DFT results

| crystal | space group | case | functional | remark | result |
|---|---|---|---|---|---|
| zinc indium gallium oxide ZnInGaO4 | R3m | vanadium substituting for Ga, modeled as ordered, 1 x 10^20 defects per cm^3 of charge +2, ignoring phonon scattering by free carriers, mean over all directions | HSE06 (partly with r²SCAN force constants) + T-matrix and Boltzmann transport | the same calculation in r2SCAN missed its lab check on dopants that give free carriers; the defect's scattering is probably a little low; the real, disordered material conducts heat much less well | lattice thermal conductivity at 300 K (free paths limited by boundaries to 20 nm) 5.24 W/(m K); lattice thermal conductivity at 300 K (free paths limited by boundaries to 100 nm) 9.36 W/(m K); lattice thermal conductivity at 300 K (free paths limited by boundaries to 1000 nm) 16.0 W/(m K) |
| gas-phase dissociative electron attachment e⁻ + Ru(acac)2 → Ru(acac) + acac⁻ | - | acac: acetylacetonato | r²SCAN-D4//ωB97X-D3(BJ) | not checked against measurements; a ground state's spin is unsure | thermochemical threshold energy at 0 K 2.04 eV |
| β-Ga2O3 | - | O self-interstitial paired with the O self-interstitial, charge 0, on the O site with 3 Ga at 1.84 to 1.94 Å, atom: O with 3 Ga at 1.84 to 1.90 Å, 2.5 Å from the defect | PBEsol ΔSCF on r²SCAN geometries | such values missed their lab check | core-level O 1s binding-energy shift (relative to the same site in the perfect crystal) -0.43 eV; core-level O 1s binding-energy shift (relative to the mean over O's sites in the perfect crystal) -0.65 eV |
| beta-N4Si3 | P6_3/m | Fe interstitial defect, charge +2, spin 2, about Ci symmetry, nucleus: Si with 4 N at 1.70 to 1.77 Å, 2.83 Å from the atom with the most spin, mean of 2 alike, the higher in isotropic coupling's size of 2 such | PBEsol on HSE06 geometries | - | net spin on the atom (in its Voronoi cell) -0.001 electrons |
| N atom transfer from adsorbed CH3C(CH2)(CH3)N to the Al-terminated Al3Ta(110) surface, leaving CH3C(CH2)CH3* | - | - | harmonic transition-state theory on rev-vdW-DF2 | this method missed its lab check on barriers | log10 of the forward rate constant in s⁻¹ (200 °C) 6.1; log10 of the forward rate constant in s⁻¹ (300 °C) 7.4; log10 of the forward rate constant in s⁻¹ (400 °C) 8.4; log10 of the backward rate constant in s⁻¹ (300 °C, per site at unit coverages) 8.3 |
| sapphire (Al2O3) | - | Rh substituting for Al, total spin moment of 2 μB in the -2 charge state and 1 μB in the -3 charge state | DD-r²SCAN | one charge is never the lowest (negative U); a lower electronic state was found; one vibration describes it poorly; such values missed their lab check | Huang Rhys factor (charge -2, from the geometry of charge -3) 77; effective phonon energy (charge -2, along the -2/-3 configuration coordinate) 35 meV; Huang Rhys factor (charge -3, from the geometry of charge -2) 41; effective phonon energy (charge -3, along the -2/-3 configuration coordinate) 47 meV; emission width at 0 K (hole capture at charge -3) 0.60 eV |
| amorphous In-Ga-Zn oxide (In:Ga:Zn = 2:1:1) | - | In atom (neighbours O at 2.07, 2.12, 2.12, 2.16 and 2.20 Å; nearest metal Zn at 3.04 Å; 4.13 Å from the defect) at interstitial H (charge 0; as H on metal; nearest metals Zn at 1.7 Å, In at 2.1 Å, Zn at 2.6 Å, In at 2.8 Å and In at 3.0 Å) | LAK on r²SCAN geometries | a learned potential made the glass; the structure isn't a minimum in HSE06; this form is never the stable one in HSE06 | net s spin on the atom (in its PAW sphere) -0.002 electrons; net p spin on the atom (in its PAW sphere) -0.002 electrons; net d spin on the atom (in its PAW sphere) 0.001 electrons |
| TiN | Fm-3m | (332) surface, unreconstructed, vicinal to N-ended (111), lowest-energy edge termination in PBEsol at midway chemical potentials, whose least coordinated atom is N with 3 neighbours, with 0.67 fewer N atoms per period than the crystal and its terraces would have | r²SCAN+rVV10 on rescaled PBEsol geometries | not checked against measurements; a single point with large forces left, so relaxing it would change the energy | surface energy (chemical potentials midway between the pure elements' limits) 3.4 J/m² |
| amorphous indium gallium zinc oxide with an atomic ratio of In:Ga:Zn = 2:3:1 | - | Ga atom (bonded to 4 O at 1.78 to 1.87 Å), quenched structure 1, no defects | r²SCAN with semicore states | such values missed their lab check; a learned potential made the glass | quadrupole coupling C_Q of ⁷¹Ga -20.0 MHz |
| the reaction Ir(PF3)3* → Ir(PF3)2* + PF3* on Ir(111) | - | - | rev-vdW-DF2 | this method puts whole depositions too far uphill | reaction energy (each species adsorbed separately) -0.26 eV |
| H at the (21-31) twin boundary in hcp Ru | - | most stable site, solute coverage of 1 atom per 0.93 nm² | r2SCAN meta-GGA | - | shortest H-Ru distance from the solute 1.87 Å; Bader charge of the H solute -0.21 e; Voronoi volume of the H solute 9.8 Å³ |
| gaseous TaHCl4⁻ | - | doublet, anion of: tetrachlorohydridotantalum | ωB97X-D3(BJ) | - | zero-point energy 0.299 eV; lowest harmonic wavenumber 59 cm-1; highest harmonic wavenumber 1902 cm-1 |